an extra F atom in amorphous Ta50C25N25 (mean over cells, without zero-point energy) was studied in r2SCAN (remark: not checked against measurements; an unconverged hop may be higher; for H in metallic glasses such barriers are mostly above the measured ones; a learned potential made the glass), where its permeation activation energy (per atom, referenced to gas-phase F2) equals -1.14 eV.
Within rev-vdW-DF2, the band of the rock of CH3 bonded to Si (the highest in wavenumber of 3 such; one mode per cell) at the reacting site after the step O-H* + HfCl4 → O-HfCl3* + HCl on TMS-functionalized SiO2(101) (α-cristobalite, 2.4 OTMS and 2.4 OH per nm²) (1.6 nm² surface cell) (remark: not checked against measurements; one of several forms of this termination; the product may have lower forms) is found to have an infrared intensity per cell for polarization perpendicular to the surface of 11 km/mol.
Within PBEsol ΔSCF on r2SCAN+rVV10 geometries, a surface Hf atom (bonded to 6 O, and to Cl of the adsorbate; 1.9 Å below the adsorbate-free surface's top heavy atom; one of 3 alike) beside reacted GeCl4 (split into Cl3Ge (on Hf and O) and Cl (on Hf)) on hydroxylated monoclinic HfO2(-111), with 2.3 terminal OH and 2.3 bridging OH per nm² (coverage 0.76 per nm²) (remark: its lab check passed, but had no case like this; its calibration, in a metal, may not carry over; other products may be lower; less sure for a transition metal in a compound) is found to have a Hf 4f7/2 binding energy (referenced to the vacuum level of the adsorbate-free surface, calibrated to one measured line) of 21.04 eV.
Within HSE06, a tungsten-on-gallium substitution in α-Ga2O3 (space group R-3c) (defect charge of +3) is found to have a W–O interatomic distance (3 closest O neighbours) of 1.83 Å, a harmonic tungsten–oxygen stretch constant for the 3 closest oxygen atoms of 22.9 eV/Å², a d(W–O) for the 4th–6th nearest O atoms of 2.02 Å and a k_stretch(W–O) for the 4th–6th nearest O of 5.5 eV/Å².
Within PBEsol, a (001)-oriented rock-salt MgO/BeO superlattice (2 and 1 cation planes in turn, stress-free, space group Cm, pseudocubic axes a ≤ b) (remark: not checked against measurements; the rock-salt cell is probably only metastable; functionals give different forms of the rock-salt cell; functionals disagree on how polar it is) is found to have an average Mg polar off-centering along a of 0.096 Å, a mean polar off-centring of magnesium along the b axis of 0.096 Å, an avg. Mg polar shift ∥ c of 0.253 Å and an ionic polarization P_ion (nominal charges) of 82.0 μC/cm².
Within PBEsol on HSE06 geometries, an O vacancy (charge 0; 1.5 Å into the amorphous HfO2 from the SiO2/HfO2 interface nearest the channel's upper face; nearest its centre are Hf at 1.9 Å, Hf at 2.0 Å and Hf at 2.0 Å) in a stack of HfO2/SiO2 on Si(110) (remark: atoms' shifts narrowly missed their lab check; one small model of the interface) is found to have a defect-induced initial-state ΔEB(Hf 4f) for one atom at a distance of 1.9 Å from the defect center of -0.25 eV, an initial-state ΔBE(Hf 4f) due to the defect (single atom, lower ΔBE of 2 site types 2.0 Å from defect center) of -0.29 eV, an initial-state ΔBE(Hf 4f) due to the defect (single atom, higher ΔBE of 2 site types 2.0 Å from defect center) of -0.12 eV, a defect-induced initial-state ΔEB(O 1s) for one atom at a distance of 2.4 Å from the defect center of 0.41 eV, a defect-induced initial-state ΔEB(O 1s) for one atom at a distance of 2.5 Å from the defect center of -0.03 eV and a defect-induced initial-state O 1s binding-energy shift for one atom 2.6 Å from the defect center (3rd highest value among 3 site types at that distance) of -0.02 eV.
HCOO adsorbed on Ir(111) precovered with 7.8 Cl per nm² (1.03 nm² cell) was studied in rev-vdW-DF2 (remark: the search may have missed a lower arrangement of the layer), where its nearest surface Ir distance from adsorbate O equals 2.06 Å, its r(O–C) within the adsorbate equals 1.27 Å and its r(C–H) within the adsorbate equals 1.10 Å.
An O atom (bonded to 3 In and 1 Zn; 3.28 Å from the defect) at interstitial H (charge +1; as a hydroxyl; nearest metals Zn at 2.4 Å, In at 2.6 Å, In at 2.7 Å, In at 2.7 Å and Zn at 3.0 Å) in amorphous indium zinc oxide with an atomic In:Zn ratio of 2:1 was studied in r2SCAN (remark: not checked against measurements; a learned potential made the glass; includes a lasting rearrangement of the glass; without the cell's charged background, about 0.2 eV higher per unit of positive charge; with the core hole its sign may differ), where its initial-state O 1s core-level shift (CLS) from the mean O binding energy in the defect-free film equals -0.15 eV and its initial-state chemical shift of the O 1s XPS binding energy from the same atom's defect-free value equals -0.24 eV.